Simulation summary

formula, space group, functional, effective mass of electrons [m₀]
C14H16N2O4, No. 7, r2SCAN+rVV10, 5.70
Rb3CeP2Se8, No. 14, r2SCAN+rVV10, 7.20
ordered In0.75Al1.25O3, No. 230, DFT (r2SCAN), 0.31
Cs2Ga2TeS3, Cm, r2SCAN+rVV10, 0.87
BaCuOsO6, No. 5, DFT (r2SCAN), 5.70
K2NaAg3(CN)6, No. 162, DFT (r2SCAN), 0.66
Rb2HgNpCl6, No. 148, r2SCAN+rVV10, 15.00
CsAuSiSe3, No. 12, r2SCAN+rVV10, 0.49
Ba5WN5, No. 12, r2SCAN+rVV10, 2.10
V9Se8, P1, DFT (r2SCAN), 9.30
NaLiPuO3, No. 11, DFT (r2SCAN), 12.00
C10H24Br3HgN, No. 2, r2SCAN+rVV10, 1.30
NdYBr5, No. 11, r2SCAN+rVV10, 1.70
Na3Y2MoO6, No. 12, r2SCAN+U, 1.50
RbMnP3O9, No. 62, r2SCAN+U, 0.54
Sr10Mg2Fe3Mo5O30, No. 2, r2SCAN+U, 3.70
InSiS3, No. 162, r2SCAN+rVV10, 0.24
Na3Tb2DyTe6, No. 12, r2SCAN+rVV10, 0.44
GdCuO3, Pnma, DFT (r2SCAN), 1.50
ordered Hg0.5Zn0.5Se, No. 122, r2SCAN+rVV10, 0.06
Sr2Zn(OH)6, No. 14, DFT (r2SCAN), 0.42
Mg2Ga2Te2S3, No. 164, r2SCAN+rVV10, 0.32
C15H16O2S2, P-1, r2SCAN+rVV10, 5.20
C4H2N3S2, No. 2, r2SCAN+rVV10, 2.40